Calculated properties

Crystal, Space group, Case, Functional, Remark, Result
a-Ga-Zn-O (cation ratio Ga:Zn = 2:1), -, "O atom (bonded to 3 Ga; 2.35 Å from the defect) at interstitial H (charge -1; as a hydroxyl; nearest metals Ga at 2.5 Å, Ga at 2.5 Å, Ga at 2.6 Å, Ga at 3.0 Å and Ga at 3.1 Å)", DFT-r2SCAN, such values missed their lab check; a learned potential made the glass; metals trap two of the electrons; includes a lasting rearrangement of the glass, ¹⁷O C_Q 6.00 MHz; electric-field-gradient (EFG) asymmetry η 0.20
normal Si-Si bond with an extra H atom near the interface of SiO2 on the (001) face of relaxed Si0.25Ge0.75, -, 0.7 Å into the Si0.25Ge0.75 from interface 2, TASK, one site in one model; shallow levels aren't counted; the passivant doesn't stay bonded at the defect; the defect moves or rebonds away from this site; its rebonding leaves an atom further out short of a bond, stable charge state q at E_F = E_V (Si0.25Ge0.75) 1 e; stable charge state at the CBM of Si0.25Ge0.75 -1 e
amorphous In-Ga-Zn oxide (In:Ga:Zn = 5:1:3), -, "O atom (bonded to 2 In, 1 Ga and 1 Zn; 2.47 Å from the defect) at an O vacancy with one H 3.0 Å away (charge -1; as H on metal; the missing O was bonded to 1 Ga and 2 Zn; the metals nearest to the vacant site are Ga at 1.6 Å, Zn at 1.7 Å, Zn at 2.0 Å, Zn at 3.0 Å and Zn at 3.2 Å)", DFT-r2SCAN, "such values missed their lab check; a learned potential made the glass; it may ionize in a larger cell; metals trap two of the electrons, and in HSE06 such forms are almost never as stable as charge +1", ¹⁷O C_Q -2.89 MHz; electric-field-gradient (EFG) asymmetry η 0.08
α-quartz SiO2, P3221, "C on Si's site next to Ge on Si's site, net spin 0 μB at charge 0 and 1 μB at charge -1", DFT-HSE06, one charge is never the lowest (negative U); one vibration describes it poorly; such values missed their lab check, "Huang–Rhys S of the final charge state 0 after a vertical transition at the geometry of charge state -1 88; energy of the effective phonon mode at charge 0, 1D configuration coordinate for the 0/-1 transition 27 meV; energy of the effective phonon mode at charge -1, 1D configuration coordinate for the 0/-1 transition 31 meV; PL FWHM (0 K, hole capture, initial charge -1) 0.69 eV"
monoclinic HfO2 with a fluorinated (001) face carrying bridging fluorine at an areal density of 7.6 nm⁻², -, "B atom (bonded to 3 Cl, and to O of the surface) of intact adsorbed BCl3, coverage 0.95 per nm²", r2SCAN on r2SCAN+rVV10 geometries, "one of several forms of this termination; the surface is metastable, as it has a lower form; partly dissociated, with a bond stretched by over 18%", "initial-state Bader charge of B (no core hole) 2.12 e; Bader charge on B in the core-hole state, including the charge of the hole 0.99 e; adsorbate Bader electron gain in the core-hole state (overstates charge transfer) 0.44"
V_O in a-In-Al-O (In:Al = 2:1), -, "Fermi level at the conduction band minimum, against ½O2", DFT-r2SCAN, a learned potential made the glass; not checked against measurements, "σ(E_f) over sites, q = +2 0.72 eV"
aqueous reaction H2F2O2Si2 (SMILES F[Si]1(F)O[SiH2]O1) + H3PO4 → SiF2(OSiH2OH)(OP(O)(OH)2), -, "undissociated molecules at 1 mol/L in pure water, no explicit solvent", ωB97M-V/SMD//B3LYP-D4, checked against only a few measurements, G(products) − G(reactants) at 25 °C -92.2 kJ mol⁻¹; electronic energy change of the reaction -142.3 kJ mol⁻¹
C-type Y2O3, -, "N-Ca pair (NO–CaY), in its lowest form at each charge", DFT-HSE06, the supercell may bias an open shell's anisotropy; not checked against measurements, "formation energy change ΔE_form at the VBM for defect charge -1 and a -1.5% hydrostatic change in cell volume 90 meV; formation energy change ΔE_form at the VBM for defect charge -1 and a +1.5% hydrostatic change in cell volume -92 meV; formation energy shift for q = -1 at E_F = E_V under -2% in-plane biaxial strain on (001), energetically preferred orientation 33 meV; formation energy shift for q = -1 at E_F = E_V under +2% in-plane biaxial strain on (001), energetically preferred orientation -213 meV; change in defect formation energy at -1% strain under uniaxial stress along [110] for charge state -1, most favorable orientation, Fermi level at the VBM 6 meV; change in defect formation energy at +1% strain under uniaxial stress along [110] for charge state -1, most favorable orientation, Fermi level at the VBM -54 meV"
wurtzite GaN, -, "Rh on the Ga site (RhGa), charge 0, spin 1, about C3v symmetry, nucleus: N with 4 Ga at 1.94 to 1.95 Å, 4.93 Å from the atom with the most spin, mean of 6 alike", r2SCAN on HSE06 geometries, in a test radical the isotropic part was over 25% off the all-electron value, ¹⁴N isotropic hyperfine coupling constant 2.36 MHz; axial part b of the ¹⁴N hyperfine interaction (A∥ = a_iso + 2b) 0.36 MHz
"substitutional zinc (Zn_Al) near the interface in an amorphous Al2O3-on-InGaZn4O7 stack, both layers amorphous", -, "0.9 Å into the amorphous Al2O3 from interface 2, at a site bonded to 5 O", DFT-HSE06, one site in one model; the glass itself may hold the carrier; involves a charge at which the stack's own anions bond to each other; not converged with the cell's size; this method missed its lab check; includes rebonding, "mass-weighted atomic displacement on charge capture or emission, ΔQ (+1/0) 8.6 amu^½ Å"
hydroxylated α-Al2O3(0001) surface with 15.3 bridging OH groups per nm², -, "C atom (in C2H6AlO; bonded to 3 H and Al) of the adsorbed product of the step O-AlMe2* + H2O2 → O-AlMe(OMe)* + H2O (earlier: AlMe3 monomer binds at O-H and loses Me as CH4), coverage 0.73 per nm²", PBEsol ΔSCF on r2SCAN+rVV10 geometries, not checked against measurements; the product may have lower forms, C 1s binding energy shift relative to C bonded to 3 H and Al in gas-phase trimethylaluminum -1.68 eV
earliest intermediate in the water-mediated cleavage of the Si-O bond joining Si(OSiH3)2(OH) to OH (a SiO2 cluster model) in water, -, "3 further explicit waters, in pure water, associative path; at this point: adduct", ωB97M-V/SMD//B3LYP-D4, -, Wiberg bond order between the central Si and the leaving O 0.68; charge of the central Si in Knizia's intrinsic atomic orbital scheme 1.87 e; leaving-oxygen IAO charge -0.88 e
the gas-phase protolysis In(OH)F2 + H2O → In(OH)2F + HF, -, -, PBE0-D3(BJ)//ωB97X-D3(BJ), -, enthalpy of reaction at 298 K 20.9 kJ mol⁻¹
polar orthorhombic (Pca21) HfO2 with Er on 6.25% of the cation sites and compensating vacancies on 1.56% of the O sites, -, "(111) film at -2% biaxial strain, one quasi-random Hf30Er2O63 cell, uniform polarization reversal through the tetragonal structure", DFT-PBEsol, not checked against measurements, "polarization switching barrier 51.5 meV per formula unit; ΔE(reversed − initial), same dopant site occupancy 16.4 meV per formula unit; ferroelectric polarization P_s along c, half of the total reversal 2P_s 52.8 μC/cm2"
Cl on the Ni site at the CSL interface between Si-terminated NiSi2(111) and Si-terminated 3C-SiC(111), -, "one solute atom per 1.13 nm², matched at 9:13 surface cells, rotated by 13.9°, SiC strained by 2.9% and 2.9%", DFT-r2SCAN, "not checked against measurements; an idealized interface, with no sites tried inside the SiC; the conductor would break within itself first", substitutional-solute segregation energy to the NiSi2 fracture surface from bulk NiSi2 (negative for favorable segregation) -5.58 eV
zinc-blende SiGe, -, "Pd on the Si site (PdSi), an ordered alloy, charge +1, spin 1/2, about C3v symmetry, nucleus: Si with 4 Ge at 2.40 Å, 5.99 Å from the atom with the most spin, mean of 3 alike", r2SCAN on HSE06 geometries, sensitive to the k-mesh, Voronoi spin population of the atom 0.015 electrons
"Cl-substituted cubic SrTiO3 (Pm-3m) ([Cl] = 2.1×10²¹ cm⁻³, 4.17% of O sites)", -, "periodic array of neutral dopants, at the undoped r2SCAN lattice, no spin-orbit coupling", LAK on r2SCAN geometries, not checked against measurements; forms that distort the whole host were lower, "doped-to-undoped band velocity ratio at the Fermi surface, corrected for supercell band folding 1.02; band-unfolding weight on the Fermi surface 91 %; chlorine admixture in the band at the Fermi energy 0.9 %; projected weight of the undoped band on the atom to be replaced, at the Fermi surface 0.1 %"
amorphous In-Ga-Zn oxide (In:Ga:Zn = 2:3:1), -, "O atom (bonded to 2 Ga and 2 Zn at 1.89 to 2.05 Å), defect-free, quenched sample 6", HSE06 on r2SCAN geometries, such values missed their lab check; a learned potential made the glass, ¹⁷O C_Q -1.60 MHz
a bilayer of MoSiGeN4 (N-Si-N-Mo-N-Ge-N from the bottom) on WSi2N4 midway between AbBcBbA BaAcAaB and AbBcBbA CbBaBbC stacking, -, "sites lettered from the bottom, anions in capitals, strained to a common lattice", DFT (LDA), not checked against measurements, energy above the AbBcBbA BaAcAaB stacking 36.16 meV per unit cell; spacing of the atomic planes bounding the van der Waals gap 3.111 Å; electrostatic potential difference (vacuum above minus vacuum below) -563.6 mV
a-Ga-Zn-O (cation ratio Ga:Zn = 1:2), -, "O atom (bonded to 1 Ga and 3 Zn; 3.49 Å from the defect) at an O vacancy with one H 2.6 Å away (charge -1; as H on metal; the missing O was bonded to 4 Zn; the metals nearest to the vacant site are Zn at 1.5 Å, Zn at 1.6 Å, Zn at 1.8 Å, Zn at 2.1 Å and Zn at 3.5 Å)", HSE06 on r2SCAN geometries, "such values missed their lab check; a learned potential made the glass; metals trap two of the electrons, and in HSE06 such forms are almost never as stable as charge +1", ¹⁷O C_Q -3.73 MHz
CH3 adsorbed on Co/Si-terminated CoSi(100) precovered with 4.3 PF3 per nm², -, 1.17 nm² cell, rev-vdW-DF2, -, net atoms-in-molecules (AIM) charge of the adsorbate -0.59 e; adsorption-induced work function change -0.10 eV; upper end of the adsorbate's harmonic vibrational spectrum 3095 cm^-1
amorphous In-Ga-Zn oxide (In:Ga:Zn = 1:4:1), -, "O atom (neighbours Ga at 1.83 Å (which has 4 O), Ga at 1.96 Å (4 O), Zn at 1.98 Å (4 O); 2.56 Å from the defect) at an O vacancy holding one H (charge +1; as H on metal; the missing O was bonded to 2 Ga and 1 Zn; nearest metals Zn at 1.6 Å, Ga at 1.7 Å, Ga at 3.1 Å, Ga at 3.1 Å and Ga at 3.3 Å)", LAK ΔSCF on r2SCAN geometries, "not checked against measurements; a learned potential made the glass; without the cell's charged background, about 0.2 eV higher per unit of positive charge", O 1s BE shift vs. mean O BE of the defect-free film -0.44 eV
wurtzite AlN, #186, "Si-Ca pair (SiAl–CaAl), charge +1, spin 1/2, about C1 symmetry, nucleus: Al with 4 N at 1.86 to 1.94 Å, 1.94 Å from the atom with the most spin", r2SCAN on HSE06 geometries, the isotropic part lacks core polarization, isotropic ²⁷Al HFCC -21.1 MHz; ²⁷Al anisotropic hyperfine constant b (A∥ = a + 2b) 0.72 MHz
cubic NiAl, #221, "He_i diffusion, under 1 bar of He, as if the solution stayed dilute and no compound formed", r2SCAN + harmonic transition-state theory, "not checked against measurements; rough, as the barrier is comparable to kT", "log10 P (permeability in atoms/m/s, T = 100 °C) -52.0; log10 P (permeability in atoms/m/s, T = 400 °C) -21.4; log10 P (permeability in atoms/m/s, T = 800 °C) -7.2"
a-InGaZnO4:O_i, -, "at a site where it rests at charge 0 as a peroxide ion, with O bonded to Ga at 1.87 Å, Zn at 2.24 Å, and O bonded to Zn at 2.02 Å, Zn at 2.17 Å, In at 2.31 Å", HSE06 (relaxed in HSE06), "a learned potential made the glass; not checked against measurements, and a related check on crystals missed; one site in one model; includes a lasting rearrangement of the glass", effective electron correlation energy (U) -0.67 eV
cuprite (Cu2O), -, Pb on the Cu site (PbCu), DD-RSH-CAM, this charge state isn't settled, "d_min(Pb–O), q = +1 2.33 Å; off-center distance of the Pb dopant, charge state +1 0.02 Å; d_min(Pb–O), q = 0 2.41 Å; off-center distance of the Pb dopant, charge state 0 0.02 Å"
"SiH2CH3* on CsCl-structured RuSi(110), Ru/Si-terminated, precovered with 7.2 Cl nm⁻²", -, 0.97 nm² cell, rev-vdW-DF2, the surface itself rearranges, net atoms-in-molecules (AIM) charge of the adsorbate 0.38 e; adsorption-induced work function change -0.40 eV; upper end of the adsorbate's harmonic vibrational spectrum 3052 cm^-1
ZnO in the NaCl (B1) structure containing 8.33% lithium and 8.33% boron on the metal sites, -, "stress-free, one quasi-random Zn40Li4B4O48 cell", DFT (LDA), not checked against measurements, cell parameter a 4.209 Å
O_i point defect near the interface of a-SiO2 on a-InGaZnO4, -, "1.8 Å into the amorphous SiO2 from interface 1, bonded to 2 Si at charge +2, bonded to 2 Si at charge -2", DFT-r2SCAN, one site in one model; the same calculation in HSE06 missed its lab check, "E(0/-2) − E_V, with E_V of amorphous InGaZnO4 1.22 eV"
periclase (MgO), -, "Au on the Mg site (AuMg), net spin 1 μB at charge +2 and 2 μB at charge +1", DFT-r2SCAN, "the spin is unsure; the carrier changes its orbital on the way; such barriers missed their lab check, and real ones can be far lower", classical electron capture barrier at charge +2 from the configuration coordinate diagram 1.91 eV; Marcus barrier for valence-band hole capture by the +1 charge state 0.08 eV
amorphous In-Zn oxide (In:Zn = 5:1), -, "O atom (neighbours In at 2.10 Å (which has 5 O), In at 2.11 Å (5 O), In at 2.14 Å (5 O); 1.68 Å from the defect) at an O vacancy (charge +2; the missing O was bonded to 3 In and 1 Zn; nearest metals In at 2.2 Å, In at 2.3 Å, Zn at 2.7 Å, In at 2.7 Å and In at 3.4 Å)", DFT-r2SCAN, "not checked against measurements; a learned potential made the glass; without the cell's charged background, about 0.2 eV higher per unit of positive charge; with the core hole its sign may differ", "O 1s binding energy shift in the initial-state approximation, relative to the O mean in the pristine film 0.20 eV; initial-state O 1s core-level binding energy shift relative to the same atom in the defect-free structure 0.54 eV"
the reaction N2H4* → 2 NH2* on Ir(100), -, -, r2SCAN+rVV10//rev-vdW-DF2, the same calculation in rev-vdW-DF2 missed its lab check, activation barrier relative to the adsorbed reactant 0.35 eV; transition-state energy referenced to the vapor-phase reactant -1.88 eV